Within DFT (PBEsol), AlBi2S4Cl (C2/m, #12) is found to have a transverse speed of sound in a polycrystal of 1.721 km/s and an elastic Debye temperature of 202.2 K.